Relaxed structures from a DFT study of C2H5 adsorbed on Mo(110) precovered with 1.8 CH2CHCHCH2 per nm²

They can include metastable forms and reference structures, such as a clean host or a free molecule. Learned potentials proposed many of the starting structures, and made any amorphous part.

A slab (C10H17Mo64), relaxed in rev-vdW-DF2 with the first 32 atoms held:
91
Lattice="10.9074 0 0 -3.6358 10.2836 0 0 0 22.5" pbc="T T F"
Mo 0 0 6
Mo 2.727 0 6
Mo 5.454 0 6
Mo 8.181 0 6
Mo -0.909 2.571 6
Mo 1.818 2.571 6
Mo 4.545 2.571 6
Mo 7.272 2.571 6
Mo -1.818 5.142 6
Mo 0.909 5.142 6
Mo 3.636 5.142 6
Mo 6.363 5.142 6
Mo -2.727 7.713 6
Mo 0 7.713 6
Mo 2.727 7.713 6
Mo 5.454 7.713 6
Mo 0.909 1.285 8.226
Mo 3.636 1.285 8.226
Mo 6.363 1.285 8.226
Mo 9.089 1.285 8.226
Mo 0 3.856 8.226
Mo 2.727 3.856 8.226
Mo 5.454 3.856 8.226
Mo 8.181 3.856 8.226
Mo -0.909 6.427 8.226
Mo 1.818 6.427 8.226
Mo 4.545 6.427 8.226
Mo 7.272 6.427 8.226
Mo -1.818 8.998 8.226
Mo 0.909 8.998 8.226
Mo 3.636 8.998 8.226
Mo 6.363 8.998 8.226
Mo 7.281 2.555 10.449
Mo 3.658 5.159 10.428
Mo -0.002 7.715 10.433
Mo 2.697 7.703 10.421
Mo 8.201 -0.001 10.469
Mo 1.839 2.547 10.462
Mo -0.91 2.584 10.459
Mo 4.566 2.58 10.477
Mo 0.922 5.141 10.479
Mo 6.394 5.13 10.473
Mo 9.088 5.141 10.469
Mo 5.439 7.697 10.483
Mo 8.167 7.718 10.506
Mo -0.898 10.274 10.457
Mo 1.81 10.281 10.497
Mo 7.256 10.269 10.451
Mo 4.572 6.357 12.533
Mo 0.943 1.259 12.552
Mo 9.1 1.329 12.613
Mo 0.056 3.825 12.613
Mo 5.511 3.814 12.591
Mo -0.912 6.399 12.639
Mo 1.764 6.403 12.586
Mo -1.784 8.979 12.574
Mo 0.889 9.012 12.627
Mo 6.372 1.291 12.654
Mo 2.751 3.876 12.68
Mo 8.211 3.882 12.659
Mo 7.278 6.426 12.719
Mo 3.618 8.978 12.673
Mo 6.325 9.075 12.729
Mo 3.604 1.309 12.776
C 8.491 5.582 14.425
C 9.529 0.025 14.594
C 2.236 1.292 14.597
C 1.816 3.782 14.61
C 2.379 5.143 14.567
H 6.627 6.844 14.643
C 2.313 8.904 14.581
C 3.394 9.899 14.606
H 9.24 1.119 14.716
H 1.11 1.249 14.681
H 8.512 4.482 14.707
H -1.376 5.943 14.704
C 2.743 2.654 14.763
H 1.589 5.914 14.761
H 1.304 9.353 14.781
C 4.761 9.4 14.763
H 6.803 0.683 14.866
H 0.741 3.64 14.89
H 2.644 0.51 15.249
H 3.282 5.339 15.164
H 2.461 8.001 15.186
H 6.764 10.141 15.242
C 7.449 6.314 15.261
H 3.622 2.81 15.399
H 4.892 8.516 15.401
H 6.871 5.629 15.899
H 7.888 7.127 15.857

A slab (C10H17Mo64), relaxed in rev-vdW-DF2 with the first 32 atoms held:
91
Lattice="10.9074 0 0 -3.6358 10.2836 0 0 0 22.5" pbc="T T F"
Mo 0 0 6
Mo 2.727 0 6
Mo 5.454 0 6
Mo 8.181 0 6
Mo -0.909 2.571 6
Mo 1.818 2.571 6
Mo 4.545 2.571 6
Mo 7.272 2.571 6
Mo -1.818 5.142 6
Mo 0.909 5.142 6
Mo 3.636 5.142 6
Mo 6.363 5.142 6
Mo -2.727 7.713 6
Mo 0 7.713 6
Mo 2.727 7.713 6
Mo 5.454 7.713 6
Mo 0.909 1.285 8.226
Mo 3.636 1.285 8.226
Mo 6.363 1.285 8.226
Mo 9.089 1.285 8.226
Mo 0 3.856 8.226
Mo 2.727 3.856 8.226
Mo 5.454 3.856 8.226
Mo 8.181 3.856 8.226
Mo -0.909 6.427 8.226
Mo 1.818 6.427 8.226
Mo 4.545 6.427 8.226
Mo 7.272 6.427 8.226
Mo -1.818 8.998 8.226
Mo 0.909 8.998 8.226
Mo 3.636 8.998 8.226
Mo 6.363 8.998 8.226
Mo 5.439 0.003 10.448
Mo 2.756 7.73 10.44
Mo 2.719 0.008 10.469
Mo 1.812 2.586 10.453
Mo 4.504 2.564 10.463
Mo 7.249 2.569 10.455
Mo 9.975 2.572 10.469
Mo 0.92 5.122 10.467
Mo 6.383 5.143 10.457
Mo -1.815 5.154 10.451
Mo 3.64 5.157 10.469
Mo -2.698 7.731 10.464
Mo 0.016 7.714 10.48
Mo 5.467 7.701 10.466
Mo -3.631 10.281 10.465
Mo 4.538 10.28 10.478
Mo 0.9 1.226 12.602
Mo 3.629 1.279 12.59
Mo 6.365 1.291 12.635
Mo 9.046 1.319 12.608
Mo -0.01 3.818 12.61
Mo 5.345 3.872 12.566
Mo -0.92 6.396 12.613
Mo 7.251 6.383 12.642
Mo 0.885 9.035 12.589
Mo 3.7 8.998 12.597
Mo 6.345 9.059 12.627
Mo 8.145 3.83 12.714
Mo 1.844 6.452 12.668
Mo 4.62 6.485 12.677
Mo -1.832 8.966 12.718
Mo 2.632 3.871 12.752
C 7.779 2.264 14.448
C 6.593 4.446 14.438
C -3.059 9.835 14.411
H 5.631 3.792 14.529
C 1.501 7.749 14.548
C 1.306 3.904 14.623
C 6.297 5.893 14.62
C 0.896 6.407 14.601
H 0.591 0.652 14.68
H 6.775 1.743 14.657
H 0.18 3.821 14.735
H -1.333 8.417 14.664
H 6.791 9.518 14.678
C 1.8 5.27 14.779
H 0.782 8.583 14.755
C 7.749 3.689 14.86
H 5.222 6.059 14.895
H -0.187 6.283 14.867
H 8.563 1.681 14.977
H 2.419 7.905 15.132
H 1.754 3.131 15.258
C -2.054 9.079 15.268
H 2.685 5.432 15.405
H 6.905 6.448 15.357
H 8.465 4.079 15.589
H -1.399 9.75 15.841
H -2.539 8.351 15.935

A slab (C10H17Mo64), relaxed in rev-vdW-DF2 with the first 32 atoms held:
91
Lattice="10.9074 0 0 -3.6358 10.2836 0 0 0 22.5" pbc="T T F"
Mo 0 0 6
Mo 2.727 0 6
Mo 5.454 0 6
Mo 8.181 0 6
Mo -0.909 2.571 6
Mo 1.818 2.571 6
Mo 4.545 2.571 6
Mo 7.272 2.571 6
Mo -1.818 5.142 6
Mo 0.909 5.142 6
Mo 3.636 5.142 6
Mo 6.363 5.142 6
Mo -2.727 7.713 6
Mo 0 7.713 6
Mo 2.727 7.713 6
Mo 5.454 7.713 6
Mo 0.909 1.285 8.226
Mo 3.636 1.285 8.226
Mo 6.363 1.285 8.226
Mo 9.089 1.285 8.226
Mo 0 3.856 8.226
Mo 2.727 3.856 8.226
Mo 5.454 3.856 8.226
Mo 8.181 3.856 8.226
Mo -0.909 6.427 8.226
Mo 1.818 6.427 8.226
Mo 4.545 6.427 8.226
Mo 7.272 6.427 8.226
Mo -1.818 8.998 8.226
Mo 0.909 8.998 8.226
Mo 3.636 8.998 8.226
Mo 6.363 8.998 8.226
Mo 5.466 0.019 10.43
Mo 4.546 2.58 10.444
Mo 9.078 5.132 10.448
Mo 4.539 10.25 10.44
Mo 2.723 0.007 10.496
Mo -0.883 2.561 10.461
Mo 1.828 2.563 10.453
Mo 7.291 2.553 10.479
Mo 3.609 5.139 10.468
Mo 6.361 5.137 10.471
Mo 0.918 5.165 10.456
Mo 0.009 7.698 10.467
Mo 2.731 7.727 10.495
Mo 5.452 7.704 10.453
Mo 8.178 7.716 10.456
Mo 7.272 10.272 10.467
Mo 0.046 3.844 12.533
Mo 3.606 1.306 12.618
Mo 6.387 1.312 12.585
Mo 2.782 3.85 12.585
Mo 5.465 3.877 12.602
Mo 8.174 3.86 12.64
Mo -0.939 6.409 12.6
Mo 4.551 6.441 12.639
Mo 7.334 6.365 12.606
Mo 6.388 8.915 12.615
Mo 3.691 8.951 12.645
Mo 9.082 1.292 12.675
Mo 1.736 6.429 12.749
Mo -1.837 9.005 12.654
Mo 0.926 9.027 12.682
Mo 0.872 1.323 12.775
C 4.902 8.026 14.419
H 5.16 6.907 14.52
C 4.123 0.001 14.571
C 7.769 1.326 14.576
C 8.865 2.303 14.561
C 0.462 2.651 14.583
C 0.362 6.444 14.595
H 5.952 8.469 14.581
C -0.109 8.939 14.573
H 0.176 3.741 14.651
H -0.761 6.315 14.705
H 3.364 0.808 14.751
H 6.777 1.808 14.759
C 10.22 1.768 14.755
H 8.658 3.379 14.821
C 0.804 7.82 14.777
H -1.204 8.812 14.809
H 5.003 0.157 15.209
H 7.919 0.452 15.214
H 1.329 2.503 15.238
H 0.832 5.691 15.241
H 10.321 0.899 15.416
H 1.661 8 15.428
H 3.395 9.116 15.646
C 4.143 8.315 15.737
H 3.609 7.408 16.055
H 4.833 8.601 16.548

A slab (C10H17Mo64), relaxed in rev-vdW-DF2 with the first 32 atoms held:
91
Lattice="10.9074 0 0 -3.6358 10.2836 0 0 0 22.5" pbc="T T F"
Mo 0 0 6
Mo 2.727 0 6
Mo 5.454 0 6
Mo 8.181 0 6
Mo -0.909 2.571 6
Mo 1.818 2.571 6
Mo 4.545 2.571 6
Mo 7.272 2.571 6
Mo -1.818 5.142 6
Mo 0.909 5.142 6
Mo 3.636 5.142 6
Mo 6.363 5.142 6
Mo -2.727 7.713 6
Mo 0 7.713 6
Mo 2.727 7.713 6
Mo 5.454 7.713 6
Mo 0.909 1.285 8.226
Mo 3.636 1.285 8.226
Mo 6.363 1.285 8.226
Mo 9.089 1.285 8.226
Mo 0 3.856 8.226
Mo 2.727 3.856 8.226
Mo 5.454 3.856 8.226
Mo 8.181 3.856 8.226
Mo -0.909 6.427 8.226
Mo 1.818 6.427 8.226
Mo 4.545 6.427 8.226
Mo 7.272 6.427 8.226
Mo -1.818 8.998 8.226
Mo 0.909 8.998 8.226
Mo 3.636 8.998 8.226
Mo 6.363 8.998 8.226
Mo 8.175 0.001 10.433
Mo -2.704 7.728 10.424
Mo 7.241 10.273 10.421
Mo 5.439 0.01 10.501
Mo 1.837 2.566 10.476
Mo 4.529 2.551 10.451
Mo 7.282 2.56 10.457
Mo 9.992 2.569 10.5
Mo -1.797 5.147 10.472
Mo 0.919 5.134 10.457
Mo 6.384 5.113 10.457
Mo 3.628 5.158 10.47
Mo 0.035 7.696 10.475
Mo 2.731 7.706 10.474
Mo 5.471 7.707 10.48
Mo -0.933 10.27 10.478
Mo 6.381 1.257 12.571
Mo 9.063 1.302 12.624
Mo 5.482 3.835 12.554
Mo 2.746 3.871 12.588
Mo -0.852 6.395 12.592
Mo 4.607 6.404 12.612
Mo -1.778 8.937 12.564
Mo 0.84 9.031 12.639
Mo 3.656 8.953 12.641
Mo 6.316 8.979 12.583
Mo 0.886 1.266 12.679
Mo 0.005 3.873 12.651
Mo 7.294 6.442 12.672
Mo 1.838 6.479 12.743
Mo 3.591 1.323 12.769
Mo 8.147 3.883 12.773
C 2.114 8.173 14.377
C -0.428 1.215 14.58
C 0.652 2.211 14.598
C 3.161 2.597 14.607
C 6.787 3.875 14.599
C 6.397 6.37 14.619
C 6.966 7.727 14.559
H 3.076 8.734 14.641
H 2.888 3.695 14.7
H 5.661 3.844 14.682
H 2.148 5.892 14.655
H 1.303 8.883 14.734
C 2.016 1.708 14.774
H 9.469 1.666 14.77
H 0.42 3.282 14.849
C 7.312 5.231 14.76
H 6.18 8.501 14.76
H 5.323 6.238 14.904
H 7.877 7.924 15.143
H 10.626 0.319 15.196
C 2.056 6.9 15.219
H 4.025 2.424 15.262
H 7.187 3.089 15.251
H 2.139 0.819 15.403
H 8.201 5.377 15.385
H 1.116 6.819 15.781
H 2.914 6.827 15.907

A slab (C8H12Mo64), relaxed in rev-vdW-DF2 with the first 32 atoms held:
84
Lattice="10.9074 0 0 -3.6358 10.2836 0 0 0 22.5" pbc="T T F"
Mo 0 0 6
Mo 2.727 0 6
Mo 5.454 0 6
Mo 8.181 0 6
Mo -0.909 2.571 6
Mo 1.818 2.571 6
Mo 4.545 2.571 6
Mo 7.272 2.571 6
Mo -1.818 5.142 6
Mo 0.909 5.142 6
Mo 3.636 5.142 6
Mo 6.363 5.142 6
Mo -2.727 7.713 6
Mo 0 7.713 6
Mo 2.727 7.713 6
Mo 5.454 7.713 6
Mo 0.909 1.285 8.226
Mo 3.636 1.285 8.226
Mo 6.363 1.285 8.226
Mo 9.089 1.285 8.226
Mo 0 3.856 8.226
Mo 2.727 3.856 8.226
Mo 5.454 3.856 8.226
Mo 8.181 3.856 8.226
Mo -0.909 6.427 8.226
Mo 1.818 6.427 8.226
Mo 4.545 6.427 8.226
Mo 7.272 6.427 8.226
Mo -1.818 8.998 8.226
Mo 0.909 8.998 8.226
Mo 3.636 8.998 8.226
Mo 6.363 8.998 8.226
Mo 5.437 0.001 10.45
Mo -2.693 7.719 10.442
Mo 2.753 7.733 10.443
Mo -0.001 0.001 10.47
Mo 2.732 0.004 10.451
Mo 8.177 0.004 10.483
Mo 1.811 2.571 10.462
Mo 4.505 2.567 10.458
Mo 7.249 2.567 10.456
Mo 9.962 2.573 10.476
Mo 0.917 5.124 10.468
Mo 6.381 5.142 10.457
Mo -1.817 5.158 10.452
Mo 3.635 5.157 10.465
Mo 0.024 7.705 10.48
Mo 5.477 7.705 10.476
Mo 0.93 1.235 12.586
Mo 3.616 1.266 12.593
Mo 6.371 1.287 12.631
Mo 9.109 1.272 12.635
Mo -0.025 3.827 12.593
Mo 5.342 3.865 12.559
Mo -0.924 6.418 12.642
Mo -1.821 8.969 12.593
Mo 0.858 9.014 12.627
Mo 3.69 8.99 12.585
Mo 6.35 9.03 12.618
Mo 8.139 3.815 12.71
Mo 7.253 6.409 12.658
Mo 1.839 6.454 12.678
Mo 4.613 6.474 12.674
Mo 2.636 3.881 12.752
C 7.785 2.251 14.43
C 6.586 4.421 14.438
H 5.631 3.761 14.526
H 6.789 1.717 14.646
C 1.278 3.857 14.604
C 6.278 5.867 14.613
C 0.85 6.359 14.59
C 1.434 7.71 14.572
H 0.152 3.76 14.708
C 1.761 5.225 14.772
H -0.238 6.235 14.844
H 0.672 8.51 14.776
H 8.584 1.668 14.943
C 7.746 3.67 14.854
H 5.208 6.028 14.904
H 1.723 3.081 15.238
H 2.338 7.876 15.172
H 6.896 6.44 15.325
H 2.635 5.39 15.412
H 8.466 4.064 15.577
